First-principles data

With DFT-r2SCAN, we obtain for cubic InRh3 in Pm-3m, no. 221 (on the lattice of Pt3In) an average nearest-neighbor distance ⟨dNN⟩ of 2.838 angstrom and a mean distance between the rhodium site and the 12 closest atoms of 2.838 angstrom.